Q: What does r2SCAN give for In2AgZn [Pm]?
A: The V/N is 20.9 Å^3/atom.

Task: estimate the TASK result for B3 AlAs.
Answer: calculated Eg 2.44 eV
Experiment gives it a band gap of 2.15 eV (zincblende, 298 K).

Q: What does HSE06 give for tetragonal LaRhZnGe2 [I-4m2, No. 119] (remark: doubtful: it includes the strain energy of another functional's geometry)?
A: The formation energy is -0.80 eV/atom.

Q: What does MACE-MPA-0 (machine-learned potential) give for BaSrInAsO6 [F-43m]?
A: The isotropic aggregate VP is 6.212 km s⁻¹, the polycrystalline transverse sound velocity is 3.580 km s⁻¹ and the elastic Debye temperature θD is 500.3 K.

Task: estimate the PBEsol result for triclinic YZr4O9 [P1, No. 1] (at 2.5 GPa).
Answer: frequency of the lowest Γ-point optical mode (negative values denote imaginary frequencies) 103.4 cm-1

Task: estimate the mBEEF result for BaCaTiSnO6 [F-43m].
Answer: V/N 12.9 Å^3/atom

Task: estimate the r2SCAN result for monoclinic Ru2PtCuAl2 [C2, No. 5].
Answer: DOS near EF (about ±0.2 eV) 0.538 states/eV per atom, direction-averaged ωp 4.122 eV and mean ρ0 × λ over crystal directions 13.54 10⁻¹⁶ Ω m²

Q: What does HSE06 give for orthorhombic Pd4ZnCuAl2 [Cmmm, No. 65]?
A: The DOS near EF (about ±0.2 eV) is 0.274 states/eV per atom.